| formula | symmetry | case | method | remark | result |
|---|---|---|---|---|---|
| hydroxylated monoclinic ZrO₂(1̄11) facet bearing 4.5 bridging OH groups per square nanometer | - | reaction [C6H5N]H* + HfCl4 → [C6H5N]HfCl3* + HCl at a full inhibitor layer of aniline (bound by aniline + OH* → C6H6N* + H2O; 2.3 per nm²), 1.33 nm² slab cell, gas phase at 10 Pa | transition-state theory on HSE06-D3(BJ)//r2SCAN+rVV10 | not checked against measurements; a higher saddle may lie on the way; from a constrained structure, not a true saddle; the true top may be higher; with estimated vibrations | log10(net TOF / s⁻¹) at 150 °C, without competing reactions -0.4; log10(net TOF / s⁻¹) at 250 °C, without competing reactions 2.1; log10(net TOF / s⁻¹) at 350 °C, without competing reactions 3.7 |
| bixbyite In2O3 | Ia-3 | Ti on In's site, C2-symmetric In site, charge +1, no free-carrier scattering, 1e20 defects/cm³ | HSE06 (partly with r2SCAN force constants) + T-matrix and Boltzmann transport | the same calculation in r2SCAN missed its lab check on dopants that give free carriers; the defect's scattering is probably a little low | reduction in lattice thermal conductivity at 300 K 5.6 %; thermal resistivity increment ΔW (300 K) 4.7 m K/kW |
| gaseous GaCl3(py) | - | name: trichloro(pyridine)gallium | ωB97M-V//ωB97X-D3(BJ) | - | C 2p character of the added electron's orbital in the geometry-optimised anion 74 %; N 2p character of the added electron's orbital in the geometry-optimised anion 23 %; √⟨r²⟩ of the excess-electron orbital at the anion's equilibrium structure 2.0 Å |
| Al3Sc | Pm-3m | Ru on Al's site | PBEsol on r2SCAN geometries | not checked against measurements | solution energy of Ru relative to bulk Ru and bulk Al -0.36 eV |
| dissociative ionization of gas-phase MoOClBr by electron impact to give MoClBr⁺ + O + 2e⁻ | - | - | B2GP-PLYP-D3(BJ)//ωB97X-D3(BJ) | not checked against measurements | E_th (thermochemical, 0 K) 15.32 eV |
| Ag_6 on unpassivated Si(100) p(2×2) (buckled-dimer reconstruction) | - | lowest-energy isomer identified, without surface reaction | DFT (PBEsol) | the same calculation in r2SCAN+rVV10 missed its lab check; may include a change of the surface itself | energy gain per atom on clustering of isolated adatoms (positive if clustering is favorable) 0.31 eV; detachment energy of one atom to an isolated adatom 0.43 eV |
| α′-Ag₃In | Pm3̄m | r2SCAN lattice parameters and atomic positions | r2SCAN + SOC + Boltzmann transport with a constant mean free path | the same calculation in r2SCAN missed its lab check | ordinary Hall coefficient for ω_cτ ≪ 1 at 295 K (R_H < 0 for electrons) -0.041 ×10⁻¹⁰ m³/C |
| rearranged bare β-Si₃N₄(0001) after 3-for-1 replacement of nitrogen by fluorine (2.0 N replaced per nm²) | - | A = 1.50 nm² per surface cell | HSE06//r2SCAN+rVV10 | a rebuilt layer, which a real surface needn't reach | vacuum-level shift ΔE_vac from the unmodified surface, with the slab-interior potential as reference 0.81 eV |